Simulation summary

DFT-HSE06 predicts that As4CaIn2Sr2 (C2/m) has a calculated bandgap energy of 0.89 eV.

r2SCAN+rVV10 predicts that BaPt2B2C (I4/mmm) has a volume of 14.1 Å³ per atom.

rSCAN predicts that CdSnAsSb (R3m) has a N(E) within ~0.2 eV of E_F of 0.041 states/eV per atom.

DFT (LDA) predicts that orthorhombic germanium(II) sulfide (+0.8% uniaxial strain along [001]) (remark: doubtful: it relaxed to a cell whose proportions differ from the given one's by over 8%) has a strain energy E_s of 0.121 meV/atom and a uniaxial stress σ (positive in tension) of 0.273 GPa.

MS1 predicts that ZrTa2Hf3 (P4/mmm) has a N(E) within ~0.2 eV of E_F of 1.686 states/eV per atom.

Tersoff (force field) gives Ge3Si (R3m) (+1.5% biaxial strain in the (0001) plane) a lowest optical phonon frequency at Γ (imaginary shown as negative) of 77.85 cm⁻¹.

HSEsol gives 4Hb-tantalum disulphide (-1% biaxial strain in the (0001) plane) a calculated bandgap energy of 0.00 eV.

DFT-r2SCAN gives Cd2HfO4 (C2/m) (remark: without LO-TO splitting) a highest phonon wavenumber at q = 0 (without LO–TO splitting) of 680 cm⁻¹.

DFT-r2SCAN predicts that ZnSc2O4 (Fd-3m) has a lowest optical phonon frequency at Γ (imaginary shown as negative) of 117.3 cm⁻¹, a lattice thermal conductivity (κ_xx + κ_yy + κ_zz)/3 at 300 K of 15.82 W/(m·K) and a direction-averaged lattice contribution to the thermal conductivity at 300 K with every element isotopically pure of 16.00 W/(m·K).

PBEsol+DMFT predicts that CdHgMgMnO4 (Cm) (on the lattice of MgCdHgZnO4) has a maximum long-time d-shell magnetic moment in the paramagnetic phase of 4.750 μ_B and a largest equal-time local magnetic moment of any d shell of 4.775 μ_B.

DFT-PBEsol gives MgSeTeY (Cm) a N(E) within ~0.4 eV of E_F of 0.467 states/eV per atom and a highest Γ-point phonon frequency of the simulation cell of 221.5 cm⁻¹.

DFT-HSE06 predicts that Al3Gd2LaTe6 (P1) (remark: doubtful: it includes the strain energy of another functional's geometry) has an energy relative to the composition-weighted average of LaAlTe2 and GdAlTe2 in their Pm forms of 2.972 meV/atom.

DFT-r2SCAN predicts that Al3Ni2Pt (Cmmm) (on the lattice of Ni2CuAl3) has a N(E) within ~0.2 eV of E_F of 0.345 states/eV per atom.

DFT-HSE06 predicts that GaRuSr2 (R3m) (+1.5% biaxial strain in the (0001) plane, other dimensions held) has a lowest optical phonon frequency at Γ (imaginary shown as negative) of 70.23 cm⁻¹.

DFT-r2SCAN predicts that dilithium oxide (Li2O) (P4_2/mnm) (+1% biaxial strain in the (001) plane) has a strain energy E_s of 0.446 meV/atom and a mean in-plane stress σ_∥ (positive = tensile) of 1.532 GPa.

PET-OMAD-S+D3(BJ) (machine-learned potential) gives HfS2Se4Sn2 (P3m1) an E_f of -0.77 eV atom⁻¹.